PBEsol ΔSCF on r2SCAN geometries predicts that the boron–oxygen complex (B$_{\mathrm{N}}$–O$_{\mathrm{N}}$) in hexagonal boron nitride (at the measured lattice, charge -1, atom: N with 3 B at 1.42 to 1.53 Å, 2.8 Å from the defect) (remark: such values missed their lab check) has a N 1s core-level shift relative to the perfect crystal of -1.73 eV. HSE06 ΔSCF on r2SCAN+rVV10 geometries gives an N atom (in C12H31GaN3; bonded to H, 2 C and Ga; donating an H bond to O) of reacted Ga(NEt2)3 (turned into C12H31GaN3 (with H from the slab, on O)) on α-cristobalite SiO$_{2}$ (101) with silanol number α$_{OH}$ = 4.9 nm⁻² (single silanols) (coverage 0.61 per nm²) (remark: not checked against measurements; other products may be lower) a core-level N 1s binding-energy shift (relative to N bonded to 2 C and Ga in gaseous Ga(NEt2)3) of 2.78 eV. HSE06 ΔSCF predicts that an N atom (bonded to 2 Si at 1.72 to 1.76 Å and 1 Ga at 1.97 Å; 0.0 Å from the defect's centre; 1.3 Å into the amorphous Si3N4 from the interface at the metal face (0001) of Al0.25Ga0.75N) at an N dangling bond (backed by two Si and one Ga) (charge +1; 1.3 Å into the amorphous Si3N4 from the interface at the metal face (0001) of Al0.25Ga0.75N) in a stack of Si$_{3}$N$_{4}$ on the polar planes of Al$_{0.25}$Ga$_{0.75}$N (remark: atoms' shifts narrowly missed their lab check; one small model of the interface; includes a wider rearrangement of the stack) has a ΔE$_{B}$(N 1s) relative to the same atom in the defect-free system of -1.02 eV. r2SCAN ΔSCF gives the scandium–vacancy complex (Sc$_{\mathrm{Al}}$–V$_{\mathrm{Al}}$) in wurtzite aluminum nitride in P6$_{3}$mc (charge -3, atom: N with 3 Al at 1.78 to 2.32 Å and 1 Sc at 1.94 Å, 1.9 Å from the defect) (remark: such values missed their lab check) a N 1s core-level shift relative to the perfect crystal of -2.88 eV, an initial-state N 1s binding-energy shift with respect to the pristine crystal of -2.64 eV and a core-hole screening component of the nitrogen 1s XPS chemical shift vs. the defect-free crystal of -0.24 eV. PBEsol ΔSCF on HSE06 geometries predicts that an N atom (bonded to 2 Si at 1.73 to 1.74 Å and 1 Ga at 1.88 Å; 2.9 Å from the defect's centre; 1.1 Å into the amorphous Si3N4 from the interface at the Ga face (0001) of GaN) at an N dangling bond (backed by two Si and one Ga) (charge -1; 1.3 Å into the amorphous Si3N4 from the interface at the Ga face (0001) of GaN) in a stack of Si3N4 on the polar faces of GaN (remark: atoms' shifts narrowly missed their lab check; one small model of the interface) has a ΔE$_{B}$(N 1s) relative to the same atom in the defect-free system of -0.52 eV, a N 1s binding-energy shift excluding final-state screening, vs. the same atom with no defect of -0.49 eV and a final-state contribution to the N 1s core-level shift relative to the same atom without the defect of -0.03 eV. RPBE ΔSCF on r2SCAN+rVV10 geometries predicts that an N atom (in a molecule with no bond to the surface; bonded to 2 C and Si) of intact adsorbed SiMe3(NEt2) on Ru(0001)-(1×1)-H with H in all fcc hollows (coverage 0.99 per nm²) (remark: not checked against measurements; at best metastable, as a reacted form is lower; the hole is probably overscreened in this small cell) has a core-level N 1s binding-energy shift (relative to N bonded to 2 C and Si in gaseous SiMe3(NEt2), after adding the adsorbate-free surface's work function) of -0.81 eV. HSE06 ΔSCF on r2SCAN+rVV10 geometries gives an N atom (bonded to 2 C and Zr; one of 2 alike) of intact adsorbed Zr(NMe2)4 on hydroxylated monoclinic ZrO$_{2}$ ($\bar{1}$11) facet with 4.5 μ-OH groups per nm² (coverage 0.75 per nm²) (remark: not checked against measurements; a bond of the surface opens) a N 1s XPS chemical shift referenced to nitrogen bonded to 2 C and Zr in gaseous tetrakis(dimethylamido)zirconium(IV) of -0.60 eV. RPBE ΔSCF on r2SCAN+rVV10 geometries gives an N atom (in H3N2; bonded to 2 H and N, and to Ni of the surface) of the adsorbed product of the step N2H4 → NHNH2* + H* (N2H4 dissociates at a bond to H) on adsorbate-free Ni (111) facet (coverage 1.20 per nm²) (remark: not checked against measurements; the product may have lower forms) a N 1s binding energy shift with respect to N bound to 2 H and another N in gaseous N$_{2}$H$_{4}$ (adsorbate-free surface's work function added) of -0.70 eV. HSE06 ΔSCF on r2SCAN+rVV10 geometries predicts that an N atom (bonded to 2 C and Ta, and to Si of the surface; N-C 1.49 to 1.50 Å, N-Ta 2.38 Å, N-surface Si 1.85 Å) of intact adsorbed Ta(NMe2)5 on beta-Si$_{3}$N$_{4}$ (0001) (clean surface) (coverage 0.67 per nm²) (remark: not checked against measurements; the surface is metastable, as it has a lower form; at best metastable, as a reacted form is lower) has a shift of the N 1s binding energy relative to N bonded to 2 C and Ta in gaseous Ta(NMe2)5, mean over 5 alike atoms of 2.02 eV. HSE06 ΔSCF on r2SCAN+rVV10 geometries gives an N atom (in C8H20HfN2; bonded to 2 C and Hf, and to Hf of the surface) of the adsorbed product of the step O-H* + O-Hf(NEt2)3* → (O)2Hf(NEt2)2* + HNEt2 (earlier: Hf(NEt2)4 binds at O-H and loses NEt2 as HNEt2) on hydroxylated m-HfO$_{2}$($\bar{1}$11) slab with 2.3 singly coordinated and 2.3 bridge-bonded OH groups per nm² of surface (coverage 0.76 per nm²) (remark: not checked against measurements; the product may have lower forms) a N 1s core-level shift (CLS) vs. N bonded to 2 C and Hf in gas-phase TDEAH of 0.18 eV. HSE06 ΔSCF predicts that an N atom (bonded to 4 Ga at 1.87 to 1.97 Å; 3.1 Å from the defect's centre; 1.7 Å into the GaN from the interface at the Ga face (0001) of GaN) at an N vacancy with added F (charge +2; 1.3 Å into the GaN from the interface at the Ga face (0001) of GaN) in a stack of Al$_{2}$O$_{3}$/GaN(0001) (remark: atoms' shifts narrowly missed their lab check; one small model of the interface; the glass has partly ordered) has a ΔE$_{B}$(N 1s) relative to the same atom in the defect-free system of 0.99 eV. PBEsol ΔSCF on r2SCAN+rVV10 geometries predicts that an N atom (bonded to 2 C and Al) of intact adsorbed Al(NMe2)3 on CoSi$_{2}$(111) (bare, Si-Co-Si termination) (coverage 0.91 per nm²) (remark: not checked against measurements; the hole is probably overscreened in this small cell) has a core-level N 1s binding-energy shift (relative to N bonded to 2 C and Al in gaseous Al(NMe2)3, after adding the adsorbate-free surface's work function) of -0.56 eV.